r²SCAN+rVV10 gives the band of the bend of CH bonded to two C and Ir (the highest in wavenumber of 5 such; 3 modes per cell) at the reacting site after the step O-H* + Ir(MeCp)(chd) → O-Ir(chd)* + MeCpH (chd = 1,3-cyclohexadiene) on hydroxylated (101) face of α-cristobalite SiO<sub>2</sub> with 4.9 OH nm⁻² present as single silanols (in-plane cell area of 1.6 nm²) (remark: such values missed their lab check in r2SCAN+rVV10; the product may have lower forms) a harmonic wavenumber of the band's lowest mode of 1084 cm-1 and a harmonic wavenumber of the band's highest mode of 1144 cm-1. r²SCAN+rVV10 gives the band of the rock of CH3 bonded to Si (2 modes per cell) at the reacting site after the step SiH3CH3(g) → SiH3* + CH3* (at two bonded surface atoms (bare Si and bare Si)) on otherwise H-covered Si(110) (1.3 nm² cell) (remark: the product may have lower forms) a harmonic wavenumber of the band's lowest mode of 774 cm-1 and a harmonic wavenumber of the band's highest mode of 780 cm-1. r²SCAN+rVV10 gives the band of the bend of CH bonded to two C and Co (mixed with the C-C stretch of CH bonded to two C and Co; the highest in wavenumber of 6 such; 2 modes per cell) at the reacting site after the step CoCp(CO)2 → Co(C5H5)(CO)* + CO* on uncovered (0001) face of ruthenium (in-plane cell area of 1.0 nm²) (remark: such values missed their lab check in r2SCAN+rVV10; the product may have lower forms) a harmonic wavenumber of the band's lowest mode of 1435 cm-1 and a harmonic wavenumber of the band's highest mode of 1441 cm-1.